[PBE-D3] HF with trifluoroacetic acid, 240 °C, 1500 Pa (remark: the pressure is the additive's, beside 1,000 Pa of HF): E_saddle (helper, nitride) = -0.64 eV, ratio of additive-assisted to total nitride etch rate = 0.76, transition-state energy ETS for the additive-assisted reaction on oxide = 0.03 eV, log₁₀ of the nitride etch rate (ER) in nanometers per minute = 0.02, log10 selectivity towards nitride = 3.66
[B3LYP-D3(BJ)] HF with O=C(O)C(F)Cl as an additive (temperature 245 °C, pressure 20000 Pa) (remark: the pressure is the additive's, beside 1,000 Pa of HF): E_saddle (helper, nitride) = -0.42 eV, transition-state energy ETS for the additive-assisted reaction on oxide = 0.21 eV